Calculated properties

VCa3O4 (I4/mmm), neutral vanadium vacancy (Vac_V), under vanadium-rich conditions / r2SCAN+U / E_f: 0.66 eV